Q: What does DFT-r2SCAN give for FeHf3 (space group Cmcm, #63) (+2% biaxial strain in the (001) plane)?
A: The maximum distance from Hf to its first-shell neighbors is 2.636 Å and the out-of-plane strain normal to (001) is -2.165 %.

Q: What does DFT-PBEsol give for Cu4Pd4La3 (space group Immm, #71) (+1% uniaxial strain along [100])?
A: The V/N is 18.9 Å^3/atom.

Task: estimate the PET-MAD-S 1.6 (machine-learned potential) result for AgInCa2Te4 (space group P2/m, #10).
Answer: heat of formation -1.01 eV/atom

Task: estimate the DFT-PBEsol result for GaZn2Y (space group Cmcm, #63).
Answer: heat of formation -0.49 eV/atom

Q: What does DFT-r2SCAN give for CdAg2SiS3Te (space group Pm, #6)?
A: The heat of formation is -0.46 eV/atom.

Task: estimate the PBEsol+DMFT result for ordered Mn3Si1.5Ge0.5 (space group R3m, #160).
Answer: largest long-lived d-shell local moment in the paramagnetic state 1.026 μB, largest instantaneous d-shell magnetic moment 2.161 μB and quasiparticle mass renormalisation 2.450

Q: What does LDA (VWN) give for Nb6AlSn (space group Pm-3)?
A: The density of states within about 0.2 eV of the Fermi energy is 1.440 states/eV per atom.

Task: estimate the DFT-HSE06 result for GaAl6Sb4As3 (space group R3m) (-1.5% biaxial strain in the (0001) plane).
Answer: out-of-plane strain normal to (0001) 1.020 %

Task: estimate the HISS result for Au2CuIn (space group Fm-3m).
Answer: density of states within about 0.2 eV of the Fermi energy 0.209 states/eV per atom and average Fermi velocity 16.72 10⁵ m/s

Q: What does PBEsol+D3(BJ) give for C5H8Te3 (space group C2/c, #15) (at 6 GPa)?
A: The computed Eg^dir is 0.268 eV.

Task: estimate the DFT-r2SCAN result for Hf4Pt3Ag (space group Pm).
Answer: V/N 19.0 Å^3/atom

Task: estimate the DD-RSH-CAM result for CIn4Cl6O (space group R3m, #160) (at 1 GPa).
Answer: computed band-gap energy 3.58 eV